- SrCaI4 [P2/m], sheet, 2 layers: rVV10 harmonic mean of the directional hole effective masses 2.426 m0